Relaxed structures from a DFT study of the gas-phase abstraction VCl4 + CH3 → VCl3 + CH3Cl

They can include metastable forms and fragments. Learned potentials proposed many of the starting structures.

The products' complex (1 C, 4 Cl, 3 H and 1 V atoms, triplet), relaxed in ωB97X-D3(BJ):
9
pbc="F F F"
V 0.057 -1.355 0.961
Cl -1.279 -2.141 -0.579
Cl -0.462 -1.635 3.059
Cl -0.481 0.99 0.787
Cl 2.167 -1.271 0.394
C -0.057 1.309 -0.926
H -0.278 2.366 -1.112
H -0.676 0.649 -1.544
H 1.009 1.088 -1.042
